Computed values

Cu in Fm-3m, In-Pt pair (In on Cu's site and Pt on Cu's site), 108-site supercell, 2.66 Å apart, on lattice sites 2.53 Å apart, sharing 4 host neighbours by r²SCAN (remark: this method missed its lab check on indium's pairs in Cu and Ag) => binding energy (positive if they attract) 0.036 eV